DFT results

We ran RPBE on TiVSi$_2$ [#65] (at 8 GPa) (remark: doubtful) and found that its mean Fermi velocity is 3.317 10⁵ m/s.
We ran SCAN on ZrPb$_3$ [#139] (remark: doubtful) and found that its mean Fermi velocity is 5.744 10⁵ m/s.
We ran PBEsol on Ti2SiGe [P-6m2] (-2.4% biaxial strain in the (0001) plane) and found that its mean Fermi velocity is 2.667 10⁵ m/s, its energy relative to the unstrained cell is 5.564 meV/atom and its mean in-plane stress, positive in tension is -1.600 GPa.
We ran PBE on ordered Hf$_{0.5}$Zr$_{0.5}$N [#187] (+2.4% biaxial strain in the (0001) plane) (remark: doubtful) and found that its mean Fermi velocity is 4.539 10⁵ m/s.
When PtCu [#166] (on the lattice of PtAg) is calculated with PW91, the mean Fermi velocity is 7.319 10⁵ m/s.
We ran PBEsol on 3C-Ag and found that its mean Fermi velocity is 14.16 10⁵ m/s, its Drude plasma energy (mean over directions) is 9.207 eV and its resistivity times mean free path, ρλ (mean over directions) is 8.333 10⁻¹⁶ Ω m². Measurements on it find a plasma energy of 9 eV.
When MgGePBi [R3m] (+1.6% uniaxial strain along [1-100], other dimensions held) is calculated with PBE+SOC, the mean Fermi velocity is 7.806 10⁵ m/s.
When rock-salt CeS is calculated with PBE, the mean Fermi velocity is 1.260 10⁵ m/s, the shear modulus (Hill average) is 49.56 GPa, the Young's modulus (Hill average) is 124.7 GPa, the elastic constant C11 is 229.4 GPa, the elastic constant C12 is 14.06 GPa and the elastic constant C44 is 27.72 GPa.
We ran revPBE+SOC on hcp La (+3% biaxial strain in the (0001) plane) and found that its mean Fermi velocity is 3.633 10⁵ m/s.
When ordered TiSe$_{0.5}$S$_{0.5}$ [#44] (+0.75% biaxial strain in the (100) plane) is calculated with PBE, the mean Fermi velocity is 2.158 10⁵ m/s, the energy relative to the unstrained cell is 1.400 meV/atom and the mean in-plane stress, positive in tension is 1.963 GPa.
When rock-salt EuS [#225] is calculated with TPSS, the mean Fermi velocity is 1.413 10⁵ m/s and the largest spin moment on one atom is 6.402 μB.
We ran r2SCAN+SOC on cubic NbN and found that its mean Fermi velocity is 8.913 10⁵ m/s.